Calculated properties

| Compound | Symmetry | Case | Theory | Remark | Initial-state Hf 4f binding-energy shift from the perfect crystal (one atom 3.0 Å from the defect's centre) [eV] | Initial-state Hf 4f binding-energy shift from the perfect crystal (one atom 3.5 Å from the defect's centre) [eV] | Initial-state Hf 4f binding-energy shift from the perfect crystal (one atom 3.6 Å from the defect's centre) [eV] | Initial-state Hf 4f binding-energy shift from the perfect crystal (one atom 3.7 Å from the defect's centre) [eV] | Initial-state Hf 4f binding-energy shift from the perfect crystal (one atom 3.8 Å from the defect's centre) [eV] | Initial-state Hf 4f binding-energy shift from the perfect crystal (one atom 3.9 Å from the defect's centre) [eV] |
|---|---|---|---|---|---|---|---|---|---|---|
| monoclinic HfO2 | P21/c | Au on Hf's site, charge -3 | r²SCAN | such values missed their lab check, which had only other elements; the frozen core may make Hf's shifts 10 to 20% too large | -0.62 | -0.60 | -0.45 | -0.88 | -0.67 | -0.78 |